DFT (r2SCAN) run on SnTi2AsTe2 (No. 115) (remark: doubtful: it includes the strain energy of another functional's geometry) finished: formation energy = -0.54 eV/atom
DFT (r2SCAN) run on WLa2N4 (No. 70) finished: mean electron effective mass = 0.44 m_e
vdW-DF3-opt2 run on RbCsH2Cl4 (No. 97) (remark: without LO-TO splitting) finished: highest zone-center phonon frequency = 887 cm-1
SevenNet-l3i5 (machine-learned potential) run on AgPt2Pd6 (No. 71) finished: transverse speed of sound in a polycrystal = 1.916 km/s, elastic Debye temperature = 256.6 K